Computed values

crystal & space group & system & method & remark & result \\
\hline
3C-SiC & F-43m & P on C's site, in the growth that favours it most, with chemical potentials relative to the elements of -0.11 eV for P and -0.34 eV for C & r²SCAN with HSE06 band edges & not converged with the cell's size; not checked against measurements & defect formation energy at the valence band maximum (q = +1) -0.09 eV; midgap formation energy 1.02 eV \\
Be-substituted wurtzite Zn$_{0.67}$Mg$_{0.33}$O (8.33% cation-site substitution) & - & zero stress, one Zn$_{28}$Mg$_{16}$Be$_4$O$_{48}$ SQS supercell, coherent switching path through the planar layered-hexagonal structure & r²SCAN+rVV10 & - & cell volume per cation at the saddle point 21.57 Å^3; c/a ratio at the transition state 1.303; calculated band-gap energy (at the transition state) 2.18 eV \\
gas-phase reaction SiCl3N(C(CH3)(NCH3))(CH3) → SiCl3NC(CH3)(NCH3) + CH3 & - & - & ωB97M(2)//PBE0-D3(BJ) & not checked against measurements & Δ$_r$H(298 K) 367.6 kJ/mol \\
α-cristobalite SiO2(101) with 4.9 single silanols per nm² & - & Si atom (in Cl4Si2; bonded to 3 Cl and Si) of the adsorbed product of the step O-Si(SiCl3)Cl2* + H → O-Si(SiCl3)Cl* + HCl (earlier: Si2Cl6 binds at O-H and loses Cl as HCl; SiCl3 = trichlorosilyl), coverage 0.61 per nm² & HSE06 ΔSCF on r²SCAN+rVV10 geometries & not checked against measurements; the product may have lower forms & Si 2p3/2 core-level shift with respect to Si bound to 3 Cl and another Si in gaseous Si$_2$Cl$_6$ -0.80 eV \\
COH adsorbed on Al/Rh-terminated RhAl(110) & - & - & rev-vdW-DF2 & this method missed its lab check & energy of formation from CH$_4$(g), H$_2$O(g) and H$_2$(g) 1.87 eV \\
Al(CH$_3$)$_3$Cl/CoAl(110) with mixed Al/Co termination & - & - & rev-vdW-DF2 & some starts fell apart, so it may be short-lived & Bader charge on the adsorbate (net) -0.54 e; ΔΦ upon adsorption (1 adsorbate per 0.91 nm²) 0.16 eV; maximum harmonic vibrational wavenumber of the adsorbate 3084 cm^-1 \\
freestanding (111)-oriented HfO$_2$ thin film 2 cation layers thick, cut from the ferroelectric orthorhombic Pca2_1 phase & - & polar c axis, 1×2 supercell, 1 O²⁻ added to the positive surface and as many removed from the negative surface per 90 Å² cell, surfaces labeled by the as-cut polarization & one-shot HSE06 on r²SCAN+rVV10 orbitals and geometries & not checked against measurements; the film left that phase as it relaxed, and what it became depends on the search & surface excess energy per unit area relative to the parent crystal, averaged over both sides 1.187 J m-2; E − E(bulk monoclinic P21/c) 903.9 meV per cation; total-energy difference from the pristine slab per charge pair introduced at the surfaces (negative = stabilizing) -0.472 eV \\
wurtzite-type AlN containing Zr at 12.5% of cation sites and charge-balancing cation vacancies at 4.17% of cation sites & - & σ = 0, single SQS configuration, Al$_{40}$Zr$_6$N$_{48}$ & LDA & - & longitudinal wave velocity along the c axis at constant electric displacement 9.10 km s⁻¹ \\
rhombohedral Y$_2$Rh$_3$Ge & R$\bar{3}$m, rhombohedral & - & RPBE + Boltzmann transport & the same calculation in r2SCAN missed its lab check & electrical resistivity due to phonon scattering at 373 K, current along a 56.9 μΩ·cm; electron-phonon resistivity at 373 K along [001] 22.6 μΩ·cm; direction-averaged phonon-limited resistivity at 373 K 37.8 μΩ·cm \\
monoclinic HfZrO$_4$ & Pc, monoclinic & vacancy–N defect pair (VO–NO), polar orthorhombic phase, Hf and Zr in alternate (001) planes, charge 0, spin 1/2, on the O site with 1 Hf and 2 Zr at a mean 2.11 Å and the O site with 2 Hf and 2 Zr at a mean 2.19 Å, about C1 symmetry, nucleus: Zr with 6 O at 2.10 to 2.22 Å, with the most spin & PBEsol on HSE06 geometries & the isotropic part is numerically unsure by about 3 MHz; the isotropic part lacks core polarization & ⁹¹Zr isotropic hyperfine coupling constant -139 MHz \\
NO/IrSi(011), Si-terminated (axes b < a < c) & - & surface cell area 1.57 nm² & RPBE//rev-vdW-DF2 & not checked against measurements; the surface itself rearranges & average adsorption energy per adsorbate at a coverage of 6.4 nm⁻² (negative if bound) -0.95 eV; average adsorption energy per adsorbate at a coverage of 7.6 nm⁻² (negative if bound) -0.88 eV \\
the reaction CH3C(C)C(CH)CH3* → CH3C(C)C(C)CH3* + H* on Ru(0001) & - & - & rev-vdW-DF2 & - & length of the breaking C-H bond in the transition state 1.59 angstrom; modulus of the imaginary harmonic frequency of the transition structure on a rigid slab 814 cm^-1; Bader charge on the adsorbate in the transition state (net) -0.90 e; E$_{ZPE}$(TS) − E$_{ZPE}$(IS) -0.11 eV \\
gas-phase dissociation Ru(EtCp)Me⁻ → RuMe⁻ + EtCp & - & - & ωB97M-V//ωB97X-D3(BJ) & not checked against measurements; a ground state's spin is unsure; spin-contaminated & dissociation energy at 0 K 3.58 eV \\
formation of CH$_3$COOH and Si(OH)$_3$(OCH$_2$SiH$_3$) from CH$_3$C(O)OOH and Si(OH)$_3$(CH$_2$SiH$_3$) in aqueous solution & - & 1 molar in pure water, molecules treated as undissociated, explicit solvent omitted & r²SCAN-D4/SMD//B3LYP-D4 & checked against only a few measurements & Δ$_r$G(25 °C) -297.3 kJ/mol \\
β-Si3N4(0001) with 6.0 NH2 and 6.0 NH per nm² & - & band of the Si-I stretch of I bonded to Si (mixed with the skeletal bend at SiH2 bonded to I and N; one mode per cell) at the reacting site after the step N-H* + SiH2I2 → N-SiH2I* + HI, 1.5 nm² cell & rev-vdW-DF2 & such values missed their lab check in r2SCAN+rVV10; the product may have lower forms; less sure, as it couples to atoms that were held & harmonic vibrational wavenumber ν̃ 327 cm^-1 \\
the gas-phase reaction TiCp2Cl2 + NH3 → TiCpCl2(NH2) + CpH & - & - & CCSD(T)//PBE0-D3(BJ) & not checked against measurements & ΔH$_{rxn}$ at 298 K 47.2 kJ/mol \\
reaction [Zn(H$_2$O)$_6$]²⁺ + C$_6$H$_5$O⁻ ⇌ [Zn(C$_6$H$_5$O)(H$_2$O)$_5$]⁺ + H$_2$O in aqueous solution & - & ligand, in any protonation state: phenolate & PBE0-D3(BJ)/SMD//B3LYP-D4 with no outer waters & the same calculation in ωB97M-V/SMD missed its lab check; the method's mean absolute error on like measurements is 8.8 log units & log K for binding at 25 °C 8.0 \\
a free-standing (101) film of 5 cation layers cut from tetragonal (P42/nmc) ZrO2 & - & indexed on a 3.6 × 3.6 × 5.2 Å cell, with 2 × (O replaced by 2 F) on each face per 45 Å² cell & r²SCAN+rVV10 & not checked against measurements & layer-averaged cation Bader charge (cation layer 1 from the surface, mean of top and bottom) 2.70 e; layer-averaged cation Bader charge (cation layer 2 from the surface, mean of top and bottom) 2.68 e; layer-averaged cation Bader charge (cation layer 3 from the surface, mean of top and bottom) 2.68 e \\
cubic W & Im$\bar{3}$m, cubic & freestanding 1.83-nm-thick (111)-oriented thin film, 20 monolayers, 300 K, transport along [10$\bar{1}$] & PBEsol on rescaled r²SCAN geometries & not checked against measurements & conductance per unit width in the ballistic limit 9.73 G₀/nm; ballistic conductance per unit area 0.414 ×10¹⁵ S/m²; per-area ballistic conductance ratio (G/A)/(G/A)_bulk 0.456; electrical conductivity normalized to the bulk value for the same constant relaxation time 0.223 \\
single gas-phase pair of neutral P and Au atoms & - & lowest-lying state found, measured from the free-atom dissociation limit & scalar-relativistic LDA & not checked against measurements & pair interaction energy at an interatomic distance of 2 Å -3.343 eV \\
Si$_{32}$C$_{16}$O$_{48}$H$_{32}$ supercell representing OSG (SiCOH) with one CH$_2$ bridge per three oxygen bridges & - & one Ar atom, solute at rest in its lowest-energy site in one amorphous cell, centred 2.8 Å from the nearest atom of the solute-free host, minimum solute–host separation r(Ar–H) = 2.83 Å & r²SCAN+rVV10 & the glass is a bond-switching model & Bader effective charge of argon 0.00 e; maximum host-atom displacement 0.04 angstrom; distortion energy of the glass matrix 0.00 eV \\
ZrN & Fm-3m & interstitial Sn & PBEsol on r²SCAN geometries & not checked against measurements; it pushes an atom of N off its site & solution energy of Sn relative to bulk Sn 12.31 eV \\
Si(100)-(2×1), with one H on each dimer atom & - & Si3H8 adsorbed, 1.18 nm² cell, gas at 10 Pa & transition-state theory on HSE06-D3(BJ)//r²SCAN+rVV10 & not checked against measurements & log10 of the equilibrium fractional coverage of the molecular (non-dissociated) precursor state at 250 °C, ignoring its reactions -7.2 \\
non-crystalline TiO$_2$ & - & reaction Ti-O + H2 → Ti-H + H-O of one molecule with one Ti-O bond, for one representative 1.92 Å Ti–O bond, attacked Ti coordinated by 6 O, leaving O by 3 Ti, at 97° and 155° to the breaking bond & r²SCAN+rVV10 & not checked against measurements; a learned potential made the glass; other bonds change too; the search is unsure in glasses with a metal & energy of the unreacted molecule adjacent to the bond vs. the isolated molecule and guest-free glass 0.68 eV \\